DFT results

the reaction cyclo[C(CH2CH3)CH2CH2CH2CH]* → cyclo[C(CH2CH3)CH2CH2CHCH]* + H* on Si-terminated IrSi(011) (axes b < a < c) was studied in RPBE//rev-vdW-DF2 (remark: the reactant is unbound in this method, so this means little), where its activation barrier from the adsorbed reactant equals 0.79 eV.

Within r2SCAN+rVV10//rev-vdW-DF2, the elementary step MoONCl$_{3}$* → MoONCl$_{2}$* + Cl* on β-Mo$_{2}$N(001) (Mo/N termination) (remark: the same calculation in rev-vdW-DF2 missed its lab check) is found to have an activation barrier from the adsorbed reactant of 0.24 eV.

Within rev-vdW-DF2, C2* → 2 C* on the Ir(111) surface (remark: this method missed its lab check) is found to have an activation barrier from the adsorbed reactant of 0.96 eV.

Within RPBE//rev-vdW-DF2, SiH$_{3}$Br* dissociation to SiH$_{3}$* + Br* at the (110) surface of tungsten (remark: it probably has a faster way to split; the saddle is mainly another motion than the bond's breaking; further bonds break past the saddle) is found to have an activation barrier from the adsorbed reactant of 0.23 eV and an energy of the transition state relative to the gas-phase reactant of -1.86 eV.

SiClI$_{3}$(ads) → SiClI$_{2}$(ads) + I(ads) on NiSi(111) with mixed Ni/Si termination was studied in optB88-vdW//rev-vdW-DF2 (remark: the same calculation in rev-vdW-DF2 missed its lab check; the saddle is mainly another motion than the bond's breaking), where its activation barrier from the adsorbed reactant equals 0.12 eV and its energy of the transition state relative to the gas-phase reactant equals -0.75 eV.

the reaction star-C4* → CCC* + C* on Si-terminated C54-TiSi2(111) (star-C4: three bare carbon atoms around a fourth) was studied in optB88-vdW//rev-vdW-DF2 (remark: the same calculation in rev-vdW-DF2 missed its lab check; the surface itself rearranges), where its activation barrier from the adsorbed reactant equals 0.78 eV.

the reaction Al(N(CH3)2)3Cl* → Al(N(CH3)2)3* + Cl* on Al-terminated γ-TiAl(110) was studied in RPBE//rev-vdW-DF2, where its activation barrier from the adsorbed reactant equals 0.73 eV.

the reaction Ru(CH2CHCHCH2)(PhEt)* → Ru(CH2CHCHCH)(PhEt)* + H* on Ru(10-15) (PhEt: ethylbenzene) was studied in optB88-vdW//rev-vdW-DF2 (remark: the same calculation in rev-vdW-DF2 missed its lab check), where its activation barrier from the adsorbed reactant equals 0.82 eV and its energy of the transition state relative to the gas-phase reactant equals -3.63 eV.